First-principles data

NbRh6Sn (space group P4/mmm) by r2SCAN meta-GGA => density of states at the Fermi level with spin-orbit coupling 0.55 per eV per atom
orthorhombic lanthanum tantalum oxynitride (space group Pmc21, #26) by r2SCAN meta-GGA => Ta–N nearest-neighbor distance 1.92 Å, Ta–O nearest-neighbor distance 2.02 Å, La–O nearest-neighbor distance 2.45 Å
C24H18Cl2N2PdS2 (space group P-1) by r²SCAN+rVV10 => electron effective mass at 8° from [1−1−1] 6.1 m_0, electron effective mass at 15° from [01−1] 7.5 m_0, electron effective mass at 17° from [101] 41 m_0
Y2RhGe2 (space group C2/m) by r2SCAN meta-GGA => real part ε_1 of the complex permittivity for 633 nm light 3.1, imaginary part of the dielectric function at 633 nm 16